DFT results

Q: What does rev-vdW-DF2 give for ordered WSe1.5S0.5 (#6)?
A: The energy relative to the ordered Cm structure is 1.570 meV per atom.

Task: estimate the PBE result for HfTa2Nb2C5 (P-1) (P-1 order) (remark: doubtful: it includes the strain energy of another functional's geometry).
Answer: energy relative to the ordered Cm structure -0.887 meV per atom

Q: What does rVV10 give for ordered Sn0.625Ge0.375O (#99) (P4mm order with 33% unlike pairs)?
A: The energy relative to the ordered Cm structure is 4.190 meV per atom.

Task: estimate the PET-OMAD-S (machine-learned potential) result for W3Mo5N8 (P-3m1) (remark: doubtful: the cells may differ in a second way, such as a distortion that only some of them made, so their differences needn't come from the stated change).
Answer: energy relative to the ordered Cm structure 11.85 meV per atom

Q: What does r²SCAN+rVV10 give for TaVMoO8 (#1) (P1 order with 100% unlike pairs) (remark: doubtful: the cells may differ in a second way, such as a distortion that only some of them made, so their differences needn't come from the stated change)?
A: The energy relative to the ordered Cm structure is 0.583 meV per atom.

Task: estimate the PBE result for GeSiN2O (P1) (P1 order with 52% unlike pairs).
Answer: energy relative to the ordered Cm structure -1.643 meV per atom

Task: estimate the HSE06 result for Li3PSeS3 (Ama2) (remark: doubtful: it includes the strain energy of another functional's geometry).
Answer: energy relative to the ordered Cm structure 3.163 meV per atom

Task: estimate the PBEsol result for Sn2Sb2Te5 (P-1) (P-1 order with 39% unlike pairs).
Answer: energy relative to the ordered Cm structure 4.848 meV per atom

Q: What does GFN1-xTB (tight binding) give for GaAlAs2 (Pmn21)?
A: The energy relative to the ordered Cm structure is 2.235 meV per atom.

Task: estimate the PBE result for InGa2AlSb4 (P1) (P1 order with 80% unlike pairs).
Answer: energy relative to the ordered Cm structure -1.024 meV per atom

Q: What does PBE+U give for Zn2VAsO7 (#12) (C2/m order with 100% unlike pairs) (remark: doubtful: it includes the strain energy of another functional's geometry)?
A: The energy relative to the ordered Cm structure is 1.982 meV per atom.

Task: estimate the HSEsol result for ordered AlP0.5As0.5 (#160) (remark: doubtful: it includes the strain energy of another functional's geometry).
Answer: energy relative to the ordered Cm structure 3.722 meV per atom